[r²SCAN] BaAuAl2 (Cmcm): incompressibility = 54 GPa
[r²SCAN] Ag7ZnF12 (R-3): calculated bandgap = 0.00 eV
[r²SCAN + SOC] AuCr4V5 (P4/mmm, #123): MCA constant = -1.73 MJ/m³, magnetic anisotropy energy (MAE) = -0.16 meV per magnetic atom
[r²SCAN] Ag2CeIn Heusler compound: 5s orbital population per In atom (occupied states) = 1.3, normalized first moment of the occupied In 5s projected density of states about EF = -5.54 eV, 5p orbital population per In atom (occupied states) = 2.5, normalized first moment of the occupied In 5p projected density of states about EF = -1.94 eV
[r²SCAN+rVV10] Bi3SbSr6 (P21/c, #14): calculated spin-orbit-corrected direct band-gap energy = 0.53 eV
[r²SCAN] Cu12GeSi3 (P4/mmm, #123): Cu-3d N(EF) per eV per Cu atom = 0.098, Ge-4s N(EF) per eV per Ge atom = 0.092, Ge-4p N(EF) per eV per Ge atom = 0.45, Si-3p N(EF) per eV per Si atom = 0.44
[r²SCAN] NbPt6Zn (P4/mmm, #123): imaginary dielectric function ε2 (interband only) at 3 eV = 25, imaginary dielectric function ε2 (interband only) at 5 eV = 7.2
[r²SCAN] Ag2GdMg (Fm-3m, #225): average atomic basin volume of gadolinium from Bader analysis = 18.4 Å^3, average atomic basin volume of magnesium from Bader analysis = 7.7 Å^3, average atomic basin volume of silver from Bader analysis = 30.0 Å^3